{"compound": "electron-impact fragmentation of TaHF4 gas into the cation TaHF3⁺ and the atomic anion F⁻", "method": "PBE0-D3(BJ)//ωB97X-D3(BJ)", "remark": "not checked against measurements", "thermodynamic energy threshold E_thr at 0 K [eV]": 10.37}